DFT results

[TASK on r2SCAN geometries] SnO2 (tetragonal, P42/mnm) with 6.25% Sb occupancy of the Sn site (1.7×10²¹ cm⁻³), periodic dopants in the neutral charge state, lattice vectors of the r2SCAN-relaxed undoped host, spin-orbit effects omitted (remark: not checked against measurements): Fermi level referenced to the CBM in the charged, jellium-compensated undoped cell with as many conduction electrons = 1.505 eV
[LAK on r2SCAN geometries] P6₃mc phase of GaN with 1.39% of its nitrogen atoms replaced by selenium (6.1×10²⁰ cm⁻³), periodic dopants in the neutral charge state, lattice vectors of the r2SCAN-relaxed undoped host, spin-orbit effects omitted (remark: not checked against measurements): Fermi level referenced to the CBM in the charged, jellium-compensated undoped cell with as many conduction electrons = 0.931 eV
[LAK on r2SCAN geometries] InP (F-43m) with S on 6.25% of the P sites (1.2×10²¹ cm⁻³), periodic array of neutral dopants, at the undoped r2SCAN+rVV10 lattice, no spin-orbit coupling (remark: not checked against measurements; the sampled k-points may miss some valleys): Fermi level referenced to the CBM in the charged, jellium-compensated undoped cell with as many conduction electrons = 0.907 eV
[r2SCAN] Si (Fd-3m) with Te on 3.12% of the Si sites (1.5×10²¹ cm⁻³), periodic array of neutral dopants, at the undoped r2SCAN lattice, no spin-orbit coupling (remark: not checked against measurements): Fermi level position above the CBM = 0.526 eV